Compound & Case & Functional & Remark & Mean static electronic polarizability [Å³] \\
\hline
gaseous Nb(tBu)F4 & name: (tert-butyl)tetrafluoroniobium & ωB97M-V without VV10//ωB97X-D3(BJ) & not checked against measurements & 13.9 \\
gaseous La(NH2)(OEt)2 & name: amidodiethoxolanthanum & ωB97M-V without VV10//ωB97X-D3(BJ) & not checked against measurements & 17.4 \\
gaseous AsH2(NiPr2) & name: (diisopropylamino)arsine & ωB97M-V without VV10//ωB97X-D3(BJ) & not checked against measurements & 17.1 \\
gaseous MnCp(C2Me2)(CO) & name: (2-butyne)(carbonyl)(cyclopentadienyl)manganese & ωB97M-V without VV10//ωB97X-D3(BJ) & not checked against measurements; a ground state's spin is unsure & 21.4 \\
gaseous Cr(C2H4)(CO)4 & name: tetracarbonyl(ethylene)chromium & ωB97M-V without VV10//ωB97X-D3(BJ) & not checked against measurements & 18.0 \\
gaseous S(OH)(OtBu) & name: (tert-butoxo)(hydroxo)sulfur & ωB97M-V without VV10//ωB97X-D3(BJ) & not checked against measurements & 12.1 \\
gaseous Ti(NMe2)3(O2CH) & name: tris(dimethylamido)(formato)titanium & ωB97M-V without VV10//ωB97X-D3(BJ) & not checked against measurements & 24.3 \\
gaseous WO2(NEt2)2 & name: bis(diethylamido)dioxotungsten & ωB97M-V without VV10//ωB97X-D3(BJ) & not checked against measurements & 24.2 \\
gaseous Cu(nacnac)(OH2) & name: aqua(N,N'-dimethyl-2,4-pentanediiminato)copper & ωB97M-V without VV10//ωB97X-D3(BJ) & not checked against measurements & 21.4 \\